Simulation summary

β-Si3N4 (P63/m), P on N's site, on the N site with 3 Si neighbours at a mean 1.74 Å, net spin 0 μB at charge 0 and 1 μB at charge -1 by HSE06 (remark: one charge is never the lowest (negative U); such values missed their lab check) => Franck–Condon relaxation energy in charge state 0 after a vertical transition from charge state -1 1.88 eV, dimensionless Huang–Rhys coupling constant S for the defect relaxing in charge state 0 from its charge -1 geometry 35, effective phonon frequency ħΩ for charge state 0 in the 0/-1 configuration coordinate diagram 51 meV, effective phonon frequency ħΩ for charge state -1 in the 0/-1 configuration coordinate diagram 50 meV, emission FWHM at 0 K for hole capture in charge state -1 0.79 eV
orthorhombic Pca2₁ ZrO<sub>2</sub>, (011) film at -1% biaxial strain, single domain, axis 1 the long one and 3 along the polarization as counted from fluorite by r2SCAN+rVV10 => clamped-ion contribution to the piezoelectric constant e33 0.67 C/m², ionic contribution to the piezoelectric coefficient e33 -2.37 C/m², clamped-ion elastic modulus C33 433 GPa
a Ge dangling bond (backed by three Ge) near the interface of GeO2 on Ge(001), 0.9 Å into the Ge from interface 1, total charge +1, reaction: Ge-H + H in a bond of the channel → bare Ge + H2 by HSE06 (remark: one path at one site in one model; an end point may not be fully relaxed; more than one step, with one saddle converged; not checked against measurements) => transition-state energy relative to the isolated neutral dangling bond, gas-phase H<sub>2</sub> and a hole at the Ge valence-band maximum 1.30 eV
clean alpha-Al<sub>2</sub>O<sub>3</sub> (0001), ordered monolayer of the phosphonic acid C12H24F3O3P (R-PO(OH)2 → RPO3H* + H*, R = 12,12,12-trifluorododecyl, H* on a surface anion) by BEEF-vdW on rev-vdW-DF2 geometries (remark: not checked against measurements; a small difference, which magnifies errors; at one density or more, protons moved, so the layer isn't quite the equation's product; at one density or more, includes a rearrangement of the surface) => ΔE<sub>rxn</sub> per additional molecule for a coverage change from 2.56 to 3.41 nm⁻² (exothermic if negative) -2.2 eV
HfZrO4 (Pc), Ge migration by the interstitial mechanism, an ordered alloy, path: the lowest for long-range travel along one line, charge +4 by HSE06 (remark: not checked against measurements) => E<sub>mig</sub> 2.51 eV
4H-SiC (#186), point defect Co<sub>C</sub>, 4H polytype, quasi-cubic (k) C site, charge -1, Co relaxed off the site, like an interstitial beside a vacancy, no free-carrier scattering, 1e20 defects/cm³, averaged over directions by r2SCAN + T-matrix and Boltzmann transport (remark: this method missed its lab check on dopants that give free carriers; the defect's scattering is probably a little low) => lattice thermal conductivity (LTC) at T = 200 K 240 W/mK, lattice thermal conductivity (LTC) at T = 400 K 110 W/mK, lattice thermal conductivity (LTC) at T = 600 K 77.3 W/mK
Mg and Ti co-doped wurtzite AlN (16.7% and 16.7% of cation sites, respectively), (0001) film at 0% biaxial strain, one quasi-random Al32Mg8Ti8N48 cell by r2SCAN+rVV10 => mass per unit volume 3.324 g cm⁻³, effective frequency of polar phonons polarised perpendicular to c 627 cm-1, ω<sub>eff</sub>,∥ of the polar phonons (∥ c) 549 cm-1
Si:B (Fd-3m, [B] = 3.9×10²⁰ cm⁻³, 0.781% of Si sites), periodic array of neutral dopants, at the undoped r2SCAN lattice by r²SCAN => direction-averaged linear strain of the lattice at zero stress -0.229 %, relative change in lattice parameter per unit dopant concentration -5.92 Å³
isolated neutral F–Pb diatomic system, lowest electronic state found, relative to the separate atoms by scalar-relativistic LDA (remark: not checked against measurements; lacks spin-orbit coupling, which matters here) => pair potential V(r) at r = 1.5 Å 1.445 eV, pair potential V(r) at r = 1.6 Å -1.943 eV, pair potential V(r) at r = 1.8 Å -5.053 eV
bare m-HfO<sub>2</sub>(-111), band of the symmetric Si-C stretch of CH3 bonded to Si (one mode per cell) at the reacting site after the step SiMe3(NMe2) → SiMe3* + NMe2*, 1.3 nm² cell by rev-vdW-DF2 (remark: such values missed their lab check in r2SCAN+rVV10; the product may have lower forms) => harmonic vibrational wavenumber ν̃ 605 cm-1
orthorhombic Pca21 HfO<sub>2</sub> in which Ce occupies 12.5% of the cation sites as a cluster of neighbouring dopants, stress-free, Hf28Ce4O64 cell, lowest unconstrained path found for polarization reversal in 32 formula units by HSE06 on r2SCAN+rVV10 geometries => computed band gap (at the transition state) 3.99 eV
CsCl-type LaZn (Pm-3m), r2SCAN structure by PBEsol + Boltzmann transport with a constant mean free path (remark: the same calculation in r2SCAN missed its lab check; the lattice has imaginary phonons at 295 K in one or more functionals) => low-field ordinary Hall constant at 295 K (positive if hole-like) -0.991 ×10⁻¹⁰ m³/C
gaseous InI3 by rev-vdW-DF2//r2SCAN+rVV10 (remark: only r2SCAN+rVV10 has a lab check's verdict) => dimerisation energy per dimer formed, with bound dimers negative -0.93 eV
InGaZnO<sub>4</sub> (amorphous, quench rate = 3 K/ps), O atom (neighbours Ga at 1.83 Å (which has 4 O), Ga at 1.87 Å (5 O), In at 2.22 Å (5 O); 3.32 Å from the defect) at an O vacancy (charge 0; the missing O was bonded to 2 In and 1 Zn; nearest metals In at 1.8 Å, In at 1.9 Å, Zn at 2.0 Å, Ga at 3.0 Å and Zn at 3.4 Å), 1 eV broadening, energy scale calibrated to ZnO's measured peak by LAK with a full core hole on r2SCAN geometries (remark: not checked against measurements; a learned potential made the glass) => oxygen K-edge photoabsorption cross section at peak 1 of 3 0.77 Mb, oxygen K-edge photoabsorption cross section at peak 2 of 3 0.95 Mb, O K-edge XAS peak height (absolute cross section, 3rd of 3 peaks) 0.47 Mb
(2×1) O/Mo(110) surface (1/2 ML O in 3-fold hollows) with an additional 7.2 adsorbed F per nm², reaction HF(g) → F(surface) + 1/2 H2(g), 1.12 nm² cell by r2SCAN+rVV10 (remark: this method missed its lab check; a rebuilt layer, which a real surface needn't reach) => average reaction energy from zero to this coverage -1.23 eV
Si-H-terminated α-cristobalite SiO<sub>2</sub>(101) (4.9 groups/nm²), reaction aniline → NHPh* + H* (by N-H scission, opening one of the surface's Si-O bonds), 1.63 nm² cell by ωB97M-V//r2SCAN+rVV10 (remark: r2SCAN+rVV10 missed its lab check on barriers) => E<sub>TS</sub> − E<sub>IS</sub>, with the adsorbed state as initial state (IS) 2.04 eV, E<sub>TS</sub> − E(separated reactants) 1.53 eV
TiO<sub>2</sub> (anatase, 16 f.u.) with 1 of the Ti sites occupied by Ca and 1 of the O sites vacant, lowest arrangement found, stress-free, space group P1, the ideal anatase cell's axes a ≤ b by PBEsol (remark: the same calculation in PBEsol on the r2SCAN+rVV10 structure missed its lab check; functionals give different space groups) => electronic dielectric constant along a 6.12, high-frequency dielectric constant along b 6.36, optical permittivity ε<sub>∞</sub> along c 5.86
gas-phase reaction Zr(OiPr)4 → Zr(OH)(OiPr)3 + propene by r2SCAN-D4//PBE0-D3(BJ) (remark: not checked against measurements) => one-step enthalpy of the transition state relative to the reactants at 298 K 245.0 kJ mol⁻¹
MgF2(110), reaction Mg* + 2 F* + CO(g) → Mg vacancy + MgF2(CO)(g) at a top Mg atom (originally bonded to 5 F), 1.58 nm² cell by r2SCAN+rVV10 (remark: not checked against measurements) => net reaction energy per atom removed 5.72 eV
wurtzite Ga<sub>0.683</sub>Sc<sub>0.317</sub>N, 180° domain wall, (11-20) wall plane, the armchair inversion boundary, one random arrangement of 240 sites by LDA on r2SCAN+rVV10 geometries (remark: not checked against measurements) => domain wall formation energy per unit area 269 mJ/m², mean ΔE<sub>DW</sub>,mig (flat wall, single step) 180 mJ/m²
D022 HfGa<sub>3</sub> (#139) by r2SCAN + Boltzmann transport (remark: this method missed its lab check) => ρ<sub>a</sub>(673 K), phonon-limited 26.1 μΩ-cm, ρ<sub>ph</sub> along the c axis at 673 K 28.9 μΩ-cm, orientationally averaged phonon-limited resistivity at 673 K 27.0 μΩ-cm
gas-phase dissociative ionization e⁻ + SiH2(OEt) → SiH2⁺ + OEt + 2 e⁻ by ωB97M-V//ωB97X-D3(BJ) (remark: not checked against measurements; a structure keeps a stray imaginary mode) => thermodynamic threshold (T = 0 K) 12.59 eV
Nb impurity at the (10-12) symmetric tilt boundary with [1-210] tilt axis in hexagonal close-packed Ru, one solute atom per 0.69 nm² by PBEsol (remark: the same calculation in r2SCAN missed its lab check) => E<sub>seg</sub> at the most favorable segregation site, relative to a substitutional site in bulk Ru (negative if bound) -0.62 eV
CH<sub>3</sub>C(CH)O adsorbed on the Al/Co termination of CoAl(110) by r2SCAN+rVV10//rev-vdW-DF2 (remark: the same calculation in rev-vdW-DF2 missed its lab check; the slab's lower magnetic state isn't used) => ΔE<sub>f</sub> (vs. CH<sub>4</sub>(g), H<sub>2</sub>O(g), H<sub>2</sub>(g)) 2.54 eV